Computed values

Crystal; Case; Theory; Remark; Infrared intensity (per cell, field normal to the surface) [km/mol]
amorphous SiO2 slab bearing 4.1 OH per square nanometer of surface; band of the antisymmetric C-H stretch of CH2 bonded to C and N (2 modes per cell) at the reacting site after the step O-H* + Hf(NEtMe)4 → O-Hf(NEtMe)3* + HNEtMe, 1.5 nm² cell; r2SCAN+rVV10; "not checked against measurements; one small patch, and a learned potential made the glass; the product may have lower forms"; 31